Crystal  Symmetry  System  Theory  Remark  Result
WPt2S6 (tungsten platinum sulfide)  C2/m  -  rVV10  -  lowest Γ-point phonon frequency excluding acoustic modes (imaginary reported as negative) -94.17 cm⁻¹
ordered Hg0.5Zn0.5S0.25Te0.75  Pm  at 4 GPa  HSE06  -  computed band gap E_g 0.39 eV
MgCdZnO3  P3m1  at 10 GPa  GGA-PBEsol  without LO-TO splitting  maximum zone-center phonon frequency (no LO-TO splitting) 662 cm⁻¹
Mg2Cd4Se5Te  P3m1  at 0.5 GPa  evGW0@r2SCAN  -  computed band gap E_g 1.41 eV
hexagonal close-packed Rb  -  -  MS2  doubtful: it includes the strain energy of another functional's geometry  energy relative to bcc 2.60 meV/atom
TiWPtAl3  Amm2  -  GGA-PBEsol  -  volume per atom 14.9 Å3/atom
ScIn2N3  P-3m1  -  SevenNet-0 (machine-learned potential)  -  bulk modulus 161 GPa
MgLa2YN (magnesium lanthanum yttrium nitride)  P4/mmm  on the lattice of MgLa2InN  GGA-PBEsol  -  electronic density of states near the Fermi level (within about 0.2 eV) 1.092 states/eV per atom
ordered Mg0.75Zn0.25O  P-6m2  -  HSE06  -  computed band gap E_g 4.02 eV
VTaAsP  Imm2  -  GGA-PBEsol  -  electronic density of states near the Fermi level (within about 0.2 eV) 0.208 states/eV per atom; ⟨v_F⟩ 2.743 10⁵ m/s; isotropic shear modulus μ (Hill approximation) 108.9 GPa; VRH Young's modulus 274.5 GPa; ν (Hill average) 0.260; longitudinal acoustic velocity (polycrystalline average) 5.989 km s⁻¹
ordered BiSBr0.5I0.5  Pmm2  -  r2SCAN+D3(BJ)  -  volume per atom 33.0 Å3/atom
TiNb2Ru intermetallic  F-43m  at 9 GPa  N12  -  electronic density of states near the Fermi level (within about 0.2 eV) 0.958 states/eV per atom; ⟨v_F⟩ 4.375 10⁵ m/s
Li2SnF6 (lithium tin fluoride)  P-31m  -  r²SCAN  without LO-TO splitting  maximum zone-center phonon frequency (no LO-TO splitting) 572 cm⁻¹
Fe2P-type Pd2Ge  -  -  HSE12s  without LO-TO splitting  maximum zone-center phonon frequency (no LO-TO splitting) 241 cm⁻¹
Sb2SiO5  Cmc21  -  GGA-PBEsol  without LO-TO splitting  maximum zone-center phonon frequency (no LO-TO splitting) 1037 cm⁻¹
Ba2SrLa3Ca6 intermetallic  I4mm  +1.5% biaxial strain in the (110) plane  r²SCAN  -  computed band gap E_g 0.00 eV